DFT results

bare amorphous HfO2, reaction [C4H9S]* + Hf(NMe2)4 → NMe2* + [C4H9S]Hf(NMe2)3 (Hf(NMe2)4 = tetrakis(dimethylamido)hafnium) at a full inhibitor layer of butanethiol (bound by BuSH → C4H9S* + H*; 0.8 per nm²), 1.19 nm² cell, gas at 10 Pa | transition-state theory on HSE06-D3(BJ)//r2SCAN+rVV10 (remark: not checked against measurements; in the adsorbed product the ligand only bridges to the surface; one patch of a glass that a learned potential made; with estimated vibrations) | Arrhenius activation energy for desorption of the gaseous product at 250 °C: 1.55 eV | log10[k_des(product) (s⁻¹)] at 250 °C: 7.4